Simulation summary

We ran r²SCAN on ThCo₂Si₂ in I4/mmm and found that its net moment is 0.3 μB per atom. When ScIr₂Sn₂ in Pmmn is calculated with r²SCAN, the plasma frequency is 3.83 eV, the rms Fermi velocity is 6.41 ×10⁵ m/s, the resistivity times mean free path is 23.1 ×10⁻¹⁶ Ω m², the lowest plasma frequency is 2.78 eV, the highest plasma frequency is 4.46 eV and the resistivity times mean free path along best axis is 17.2 ×10⁻¹⁶ Ω m². We ran r²SCAN on CeAsSe in Pnma and found that its plasma frequency is 0.98 eV, its rms Fermi velocity is 1.64 ×10⁵ m/s, its resistivity times mean free path is 175 ×10⁻¹⁶ Ω m², its lowest plasma frequency is 0.12 eV, its highest plasma frequency is 1.57 eV and its resistivity times mean free path along best axis is 94.8 ×10⁻¹⁶ Ω m². We ran r²SCAN on Zr4Fe5Al in P4/mmm and found that its states at the Fermi level is 0.35 per eV per atom. When MgAu₄Zn₃ in P4/mmm is calculated with r²SCAN, the mean Bader charge (Mg) is 1.64 e, the mean Bader charge (Au) is -0.84 e and the mean Bader charge (Zn) is 0.58 e. When Y3Pd3Al8 in C2/m is calculated with r²SCAN, the unscreened plasma energy of free electrons is 3.14 eV, the least unscreened plasma energy over polarisations is 2.63 eV, the lowest plasmon is 15.07 eV, the plasmonic quality −ε1/ε2 at 633 nm is 0.17, the sunlight absorbed by an opaque piece is 40 % and the daylight through a 10 nm film is 23 %. We ran r²SCAN+rVV10 on Rb₂AgYCl₆ in P2₁/c and found that its nearest neighbours (Y–Cl) is 2.62 Å, its nearest neighbours (Ag–Cl) is 2.71 Å and its nearest neighbours (Rb–Cl) is 3.27 Å. We ran r²SCAN on LaMn₄P₁₂ in Im3̄ and found that its reflectance (450 nm) is 48 %, its reflectance (550 nm) is 48 %, its reflectance (633 nm) is 43 % and its reflectance (650 nm) is 43 %. When Ba5(BO3)3F in Pnma is calculated with r²SCAN, the electrons per atom (filled shells, F 2p) is 5.8 and the band centre from the valence band top (filled shells, F 2p) is -3.11 eV. When CuScTeO₆ in P4₂nm is calculated with r²SCAN, the bulk over shear modulus is 2.02, the longitudinal sound speed is 7.38 km/s, the transverse sound speed is 4.03 km/s, the mean sound speed is 4.49 km/s, the Debye temperature is 600 K and the minimum lattice thermal conductivity is 1.7 W/(m K). When SrNi₁₀P₆ in Pnma is calculated with r²SCAN, the field gradient Vzz (Sr) is 3.19 ×10²¹ V/m², the field gradient's asymmetry (Sr) is 0.90, the quadrupole coupling size (Sr) is 23.5 MHz and the highest NQR line (Sr) is 3.65 MHz. When BaSr₂Te₃ in Immm is calculated with r²SCAN+rVV10, the nearest neighbours (Sr–Te) is 3.33 Å and the nearest neighbours (Ba–Te) is 3.40 Å. We ran r²SCAN on Ba₂Pd₄GaSn in P3̄m1 and found that its elastic constant (C11) is 115 GPa, its elastic constant (C12) is 58.9 GPa, its elastic constant (C13) is 30.7 GPa, its elastic constant (C33) is 81.4 GPa, its elastic constant (C44) is 12.1 GPa and its elastic constant (C14) is 0.2 GPa. We ran r²SCAN on Sc12Ni6In in Im-3 and found that its magnetisation is 0.071 T and its spin polarisation at Fermi level is -21 %. We ran r²SCAN on LaRhCuGaSn in P4/nmm and found that its mean Bader basin volume (La) is 22.3 Å³, its mean Bader basin volume (Rh) is 22.9 Å³, its mean Bader basin volume (Cu) is 16.9 Å³, its mean Bader basin volume (Ga) is 18.1 Å³ and its mean Bader basin volume (Sn) is 20.6 Å³. We ran r²SCAN+rVV10 on C₄H₉NaO₇ in P1̄ and found that its mean Bader charge (Na) is 0.89 e, its mean Bader charge (H) is 0.51 e, its mean Bader charge (C) is 0.84 e and its mean Bader charge (O) is -1.26 e.